SO2 on Si(111) terminated by one H atom per surface Si atom, adsorbed as the whole molecule, 0.87 per square nanometre
functional: r2SCAN+rVV10
E_def,surf: 0.01 eV
adsorbate strain energy (distortion/interaction analysis): 0.00 eV
interaction energy between the deformed adsorbate and the deformed surface: -0.19 eV
change in nonlocal dispersion energy on adsorption: -0.12 eV
ΔE_ZPE on adsorption: 0.02 eV
highest harmonic wavenumber of the adsorbate: 1353 cm-1

O2 adsorbed on bare α-quartz SiO2(0001), closed by siloxane bridges, coverage 0.70 per nm², intact
functional: r2SCAN+rVV10
E_def,surf: 0.00 eV
adsorbate strain energy (distortion/interaction analysis): 0.00 eV
interaction energy between the deformed adsorbate and the deformed surface: -0.12 eV
change in nonlocal dispersion energy on adsorption: -0.08 eV
ΔE_ZPE on adsorption: 0.02 eV
highest harmonic wavenumber of the adsorbate: 1626 cm-1

RuO4 adsorbed on Ru(0001) precovered with 1 ML H in fcc hollows, adsorbed as the whole molecule, 0.99 per square nanometre
functional: r2SCAN+rVV10
remark: at best metastable, as a reacted form is lower in r2SCAN+rVV10
E_def,surf: 0.45 eV
adsorbate strain energy (distortion/interaction analysis): 0.64 eV
interaction energy between the deformed adsorbate and the deformed surface: -1.90 eV
change in nonlocal dispersion energy on adsorption: -0.39 eV
ΔE_ZPE on adsorption: -0.01 eV
highest harmonic wavenumber of the adsorbate: 952 cm-1

HI adsorbed on the hydroxylated monoclinic HfO2 (-111) surface (2.3 terminal OH/nm² and 2.3 bridging OH/nm²), adsorbed as the whole molecule, 0.76 per square nanometre
functional: r2SCAN+rVV10
remark: at best metastable, as a reacted form is lower in r2SCAN+rVV10
E_def,surf: 0.06 eV
adsorbate strain energy (distortion/interaction analysis): 0.00 eV
interaction energy between the deformed adsorbate and the deformed surface: -0.62 eV
change in nonlocal dispersion energy on adsorption: -0.22 eV
ΔE_ZPE on adsorption: 0.05 eV
highest harmonic wavenumber of the adsorbate: 2224 cm-1

CO adsorbate on a bare α-Al2O3(0001) slab, adsorbed as the whole molecule, 0.73 per square nanometre
functional: r2SCAN+rVV10
E_def,surf: 0.10 eV
adsorbate strain energy (distortion/interaction analysis): 0.00 eV
interaction energy between the deformed adsorbate and the deformed surface: -0.85 eV
change in nonlocal dispersion energy on adsorption: -0.10 eV
ΔE_ZPE on adsorption: 0.06 eV
highest harmonic wavenumber of the adsorbate: 2259 cm-1